Computed values

hybrid DFT (HSE06) predicts that SnO2 (tin dioxide) (P63/mmc, No. 194) (remark: doubtful) has a mh* (harmonic average over directions) of 3.604 m₀.